CaHfO3 (Im-3, #204) by r2SCAN meta-GGA => volume 13.0 Å³ per atom
KCo2Al9 (P6/mmm, #191) by r2SCAN meta-GGA => volume 17.5 Å³ per atom